NiF2(100) (P4_2/mnm) deposited on ScPdSb(110) (F-43m) / r²SCAN+rVV10 with HSE06 band edges / valence band offset ΔEv (positive if lower in ScPdSb): -3.74 eV / conduction band offset ΔEc (positive if lower in ScPdSb): 1.85 eV
rosiaite-type PbSb2O6 / r²SCAN / magnetic moment: 0.00 μB/atom
Zr3IrN (space group Cmcm) / r²SCAN / E_form: -1.27 eV/atom
HfZrO4(102) (P2_1) [ferroelectric hafnia (210)] deposited on BaTiSi3O9(11-20) (P-6c2) / r²SCAN+rVV10 with HSE06 band edges / valence band offset ΔEv (positive if lower in BaTiSi3O9): 1.29 eV / conduction band offset ΔEc (positive if lower in BaTiSi3O9): 1.94 eV
Pm-3m NdHg(100) on I-42m Cu2CdSiTe4(001) / r²SCAN+rVV10 / shortest nearest-neighbour distance across the interface: 2.85 Å / interface dipole: -1.28 eV
P-3m1 Sb2Te(0001) on Pbam Ca2SnO4(010) / r²SCAN+rVV10 (remark: this method failed a lab check: work of separation) / work of separation (WoS): 0.525 J/m²
TlErS2(0001) (R-3m) with a PtSn(10-11) (P6_3/mmc) overlayer / r²SCAN+rVV10 (remark: this method failed a lab check: work of separation) / work of separation (WoS): 0.787 J/m²
SnS/WTeSe heterobilayer / HSE06 with r²SCAN's spin-orbit shift / theoretical Eg(WTeSe): 1.49 eV / theoretical Eg(SnS): 2.13 eV
InAs(110) contacted by TiSi2 / r²SCAN / interfacial energy σ: 1.29 J/m²
TiP (space group P6_3/mmc, No. 194), (10-12) facet / r²SCAN / surface energy σ: 1.73 J/m²
GaN/InxGa1−xN (x = 0.125) heterojunction grown on GaN(0001) / HSE06 + SOC (remark: this method failed a lab check: barrier for holes) / valence band offset ΔEv (positive if lower in In0.125Ga0.875N): -0.138 eV
CaSnO3(010) (Pnma) deposited on CuGaS2(101) (I-42d) / r²SCAN+rVV10 with HSE06 band edges / valence band offset ΔEv (positive if lower in CuGaS2): -2.46 eV / conduction band offset ΔEc (positive if lower in CuGaS2): -0.432 eV
CuAlO2(11-20) (P6_3/mmc) with a HfO2(011) (Pbca) overlayer / r²SCAN+rVV10 / work of separation (WoS): 2.06 J/m² / shortest nearest-neighbour distance across the interface: 1.77 Å / interface dipole: 0.335 eV
Pnma SrSnO3(010) on P-4m2 AlInP2(001) [zincblende (100)], fit 3 / r²SCAN+rVV10 with HSE06 band edges / valence band offset ΔEv (positive if lower in AlInP2): -1.92 eV / conduction band offset ΔEc (positive if lower in AlInP2): -0.533 eV
Sn(100) (I4_1/amd) with a Pa(101) (I4/mmm) overlayer, fit 3 / r²SCAN+rVV10 / work of separation (WoS): 2.54 J/m² / shortest nearest-neighbour distance across the interface: 3.11 Å / interfacial contact potential: -0.428 eV
Sb(0001) coating on MgO(001) (rock salt type) / r²SCAN+rVV10 (remark: this method failed a lab check: a work of adhesion's change between two substrates) / interfacial cleavage energy: 0.320 J/m² / effective work of adhesion min(W_sep, 2γ_metal): 0.323 J/m² / Young's contact angle: 85.7 deg
Fm-3m Al(111) on I41/amd BaCu2O2(100) / r²SCAN+rVV10 with HSE06 band edges (remark: this method failed a lab check: a barrier's change between two metals on one substrate) / Schottky barrier height for electrons: 1.40 eV / Schottky barrier height for holes: 1.19 eV
CuAu(101) coating on Ta-terminated Ta2N(0001) (ε-Fe2N type) / r²SCAN+rVV10 / interfacial cleavage energy: 4.17 J/m² / effective work of adhesion min(W_sep, 2γ_metal): 2.81 J/m² / Young's contact angle: 0 deg / interlayer distance at the interface: 2.14 Å
ZnPS3/phosphorene heterobilayer / r²SCAN+rVV10 / adhesion energy: 15.9 meV/Å² / van der Waals gap: 3.52 Å / interface dipole: -0.0705 eV
SnF4(001) (I4/mmm) deposited on SrHfO3(010) (Pnma) / r²SCAN+rVV10 with HSE06 band edges / valence band offset ΔEv (positive if lower in SrHfO3): -4.25 eV / conduction band offset ΔEc (positive if lower in SrHfO3): -4.44 eV
Ta2Ni9Be (space group P4/mmm) / r²SCAN / shear modulus: 107 GPa / Young's modulus E: 278 GPa
Sb2Se3(100) (Pnma) deposited on LaTaO4(100) (P2_1/c) / r²SCAN+rVV10 with HSE06 band edges / valence band offset ΔEv (positive if lower in LaTaO4): 2.21 eV / conduction band offset ΔEc (positive if lower in LaTaO4): -1.45 eV
BaAl2Te4(100) (P4/nbm) deposited on CuInSe2(101) (I-42d) / r²SCAN+rVV10 with HSE06 band edges / valence band offset ΔEv (positive if lower in CuInSe2): -0.591 eV / conduction band offset ΔEc (positive if lower in CuInSe2): 0.679 eV
ZrNBr on SnS2 / r²SCAN+rVV10 with HSE06 band edges (remark: this method failed a lab check: barrier for holes) / valence band offset ΔEv (positive if lower in ZrNBr): -0.383 eV